Computed values

At the r²SCAN+rVV10 level, monoclinic CuRhZr2 (P21/m) shows an enthalpy of formation of -0.52 eV atom⁻¹.
According to r²SCAN+rVV10, half-Heusler MgLiAs has an enthalpy of formation of -0.89 eV atom⁻¹.
At the DFT (r2SCAN) level, cubic PbRu (P213) shows an enthalpy of formation of 0.49 eV atom⁻¹.
According to DFT (r2SCAN), Sc2MgN (P63/mmc) (no spin) has an enthalpy of formation of -1.06 eV atom⁻¹.
According to HSE06+D3, monoclinic AlBiSe3 (P21/c) has an enthalpy of formation of -0.63 eV atom⁻¹.
According to DFT (r2SCAN), tetragonal Ni4ScGe2 (P42/mnm) has an enthalpy of formation of -0.49 eV atom⁻¹.
According to DFT (r2SCAN), cubic CuSc32Sb31 (Im-3m) has an enthalpy of formation of -0.66 eV atom⁻¹.
According to r²SCAN+rVV10, fluorite ZrO2 has an enthalpy of formation of -3.77 eV atom⁻¹. Measurements on ZrO2 (phase not stated) find a formation enthalpy of -1100.6 kJ/mol, or -3.8023 eV/atom (298 K).